Compound; Symmetry; System; Method; Remark; Result
Cs2PbF6 (cesium lead fluoride); P-3m1, No. 164; -; r2SCAN; -; "density ρ 5.45 g/cm^3; energy relative to the most stable decomposition products -65 meV/atom; cohesive energy (E_coh) 3.71 eV/atom"
Cs2NaAlBi2; Ibam; -; PBE; -; computed E_g^dir 0.56 eV
LuMn2S4 (lutetium manganese sulfide); Fd-3m, No. 227; -; r2SCAN; -; "density ρ 4.56 g/cm^3; energy relative to the most stable decomposition products 175 meV/atom; cohesive energy (E_coh) 4.53 eV/atom; Fermi-level density of states 0.42 per eV per atom"
MnVO3 (manganese vanadium oxide); R-3, No. 148; -; r2SCAN; -; "largest atomic magnetic moment 3.91 Bohr magnetons; saturation magnetization 0.00 T"
SrLaTcN4 (strontium lanthanum technetium nitride); P21, No. 4; -; r2SCAN+rVV10; -; "density ρ 5.28 g/cm^3; energy relative to the most stable decomposition products -39 meV/atom; cohesive energy (E_coh) 5.58 eV/atom"
MgScVO4 (magnesium scandium vanadium oxide); Imma, No. 74; -; r2SCAN; -; volume per atom 11.2 Å³ per atom
NaPb2NbO5; P4mm; -; vdW-DF-cx; -; net spin moment 0.00 Bohr magnetons per atom
LiLa2FeO6 (lithium lanthanum iron oxide); P21/c, No. 14; -; PBE; -; volume per atom 11.6 Å³ per atom
IrAu3Zn4; I4/mmm; -; r2SCAN; -; formation enthalpy -0.23 eV/atom
SrCaCr2P2; P4mm; -; r2SCAN; -; "largest atomic magnetic moment 3.45 Bohr magnetons; saturation magnetization 0.00 T; magnitude of the spin polarization at the Fermi level 0.0 %; energetic preference for ferromagnetism over the lowest-lying alternative ordering -379 meV per magnetic atom"
CaCoSi (calcium cobalt silicide); P4/nmm, No. 129; -; r2SCAN; -; "modulus of elasticity in shear 40 GPa; modulus of elasticity 92 GPa"
Ca3N2; R-3c; -; r2SCAN, quasi-harmonic to first order; -; "α_V/3 at 300 K (r2SCAN) 9.6 10⁻⁶/K; average linear thermal expansion coefficient from 300 to 1000 K calculated with r2SCAN 10.9 10⁻⁶/K; r2SCAN Grüneisen parameter γ at 300 K 1.10"
tricalcium tellurate; P21/c, No. 14; -; PBE; -; net spin moment 0.00 Bohr magnetons per atom
Na2C3O7; C2, No. 5; -; r2SCAN; -; formation enthalpy -1.58 eV/atom
trimagnesium dibismuthide; Ia-3, No. 206; spin-paired calculation; r2SCAN; -; volume per atom 31.2 Å³ per atom
LaH2Br; R-3m; -; G0W0 with the Bethe-Salpeter equation (from r2SCAN); estimated for the indirect exciton, with the direct one at 3.83 eV; computed G0W0+BSE optical gap 3.71 eV